First-principles data

When Cs2Li2PuS4 [C2/m] is calculated with r2SCAN+rVV10, the sizes of spin moments (with spin-orbit coupling, Pu) is 3.83 μB and the net spin moment (with spin-orbit coupling) is 3.86 μB per formula unit. We ran r2SCAN on VMnRuPt [Pmmm] and found that its mean interband ε2 from 800 to 2500 nm is 36. We ran r2SCAN+rVV10 on TlErCdCl6 [P-31c] and found that its distance to the next valence band is 0.33 eV. We ran r2SCAN on Ca3Ni2Al2 [Pbcm] and found that its nearest neighbours (Ni–Al) is 2.47 Å, its nearest neighbours (Ca–Ni) is 2.85 Å and its nearest neighbours (Ca–Al) is 2.95 Å. We ran r2SCAN on Zr6FeSe2 [P-62m] and found that its volume is 19.5 Å³ per atom. When K2Na(NH2)3 [P42/m] is calculated with r2SCAN, the mean Bader charge (K) is 0.82 e, the mean Bader charge (Na) is 0.85 e, the mean Bader charge (N) is -1.37 e and the mean Bader charge (H) is 0.27 e. We ran r2SCAN on Sr3Ga2Ge3 [Cmcm] and found that its field gradient Vzz (Ga) is 1.90 ×10²¹ V/m², its field gradient's asymmetry (Ga) is 0.62, its quadrupole coupling size (Ga) is 7.87 MHz and its highest NQR line (Ga) is 4.18 MHz. When YScPt4Si2 [Amm2] is calculated with r2SCAN, the resistivity times mean free path along worst axis is 37.7 ×10⁻¹⁶ Ω m². We ran r2SCAN on Fe3Rh4Sn [P4/mmm] and found that its electrons per atom (filled shells, Sn 5p) is 2.9 and its band centre from the Fermi level (filled shells, Sn 5p) is -4.50 eV. We ran r2SCAN+rVV10 on Sn7F16 [C2/c] and found that its elastic constant (C46) is -0.7 GPa. We ran r2SCAN on Pd12Bi3Te [P4/mmm] and found that its electrons per atom (filled shells, Te 5s) is 1.8, its band centre from the Fermi level (filled shells, Te 5s) is -12.25 eV, its electrons per atom (filled shells, Te 5p) is 4.0 and its band centre from the Fermi level (filled shells, Te 5p) is -4.72 eV. We ran r2SCAN on La3NiZn [C2/m] and found that its states at the Fermi level per eV per atom of its element (La 5d) is 0.87, its states at the Fermi level per eV per atom of its element (La 4f) is 0.10, its states at the Fermi level per eV per atom of its element (Ni 3d) is 0.34 and its states at the Fermi level per eV per atom of its element (Zn 3d) is 0.012.